orthorhombic ordered Hf0.5Zr0.25Ti0.25N (space group Cmmm, No. 65), O_N (next to 4 Hf, 1 Ti and 1 Zr), 12.5% O | DFT (PBE) | electronic DOS in a window of about ±0.4 eV centered on the Fermi energy 0.366 states/eV per atom